{"compound": "CoIrMnSn", "space_group": "F-43m", "method": "HSE06", "elastic constant C44 [GPa]": 105.2, "maximum local spin moment [Bohr magnetons]": 4.098, "polycrystalline Poisson's ratio ν (Hill average)": 0.301, "longitudinal wave velocity of the polycrystalline aggregate [km s⁻¹]": 4.585, "polycrystalline shear wave velocity [km s⁻¹]": 2.445, "Θ_D (elastic) [K]": 329.3}
{"compound": "Cu3Ga", "space_group": "Fm-3m", "method": "r²SCAN", "elastic constant C44 [GPa]": 101.2, "polycrystalline Poisson's ratio ν (Hill average)": 0.393}
{"compound": "MgCd3S2Se2", "space_group": "R-3m", "method": "SevenNet-l3i5 (machine-learned potential)", "elastic constant C44 [GPa]": 25.94, "polycrystalline Poisson's ratio ν (Hill average)": 0.322, "longitudinal wave velocity of the polycrystalline aggregate [km s⁻¹]": 4.326, "polycrystalline shear wave velocity [km s⁻¹]": 2.216, "Θ_D (elastic) [K]": 265.4}
{"compound": "Mo3Co2Ni", "space_group": "P-6m2", "system": "on the lattice of Mo3Ru2Ni", "method": "r²SCAN", "elastic constant C44 [GPa]": 47.11, "maximum local spin moment [Bohr magnetons]": 1.572}
{"compound": "BaPbSr", "space_group": "P4/nmm", "system": "same cell size and shape as BaCaPb", "method": "r²SCAN", "elastic constant C44 [GPa]": 11.26, "polycrystalline Poisson's ratio ν (Hill average)": 0.298, "longitudinal wave velocity of the polycrystalline aggregate [km s⁻¹]": 2.946, "polycrystalline shear wave velocity [km s⁻¹]": 1.579, "Θ_D (elastic) [K]": 153.8}
{"compound": "GaInN2Y4", "space_group": "P-6m2", "method": "MACE-MPA-0 (machine-learned potential)", "elastic constant C44 [GPa]": 44.94, "polycrystalline Poisson's ratio ν (Hill average)": 0.253, "longitudinal wave velocity of the polycrystalline aggregate [km s⁻¹]": 4.895, "polycrystalline shear wave velocity [km s⁻¹]": 2.815, "Θ_D (elastic) [K]": 340.8}
{"compound": "TiZnPt10P2", "space_group": "I4/mmm", "method": "PET-MAD-S 1.6 (machine-learned potential)", "elastic constant C44 [GPa]": 58.71, "polycrystalline Poisson's ratio ν (Hill average)": 0.345, "longitudinal wave velocity of the polycrystalline aggregate [km s⁻¹]": 4.238, "polycrystalline shear wave velocity [km s⁻¹]": 2.063, "Θ_D (elastic) [K]": 279.1}
{"compound": "BaGeIrO6", "space_group": "P312", "method": "MACE-MPA-0 (machine-learned potential)", "elastic constant C44 [GPa]": 30.59, "polycrystalline Poisson's ratio ν (Hill average)": 0.341, "longitudinal wave velocity of the polycrystalline aggregate [km s⁻¹]": 4.600, "polycrystalline shear wave velocity [km s⁻¹]": 2.260, "Θ_D (elastic) [K]": 304.6}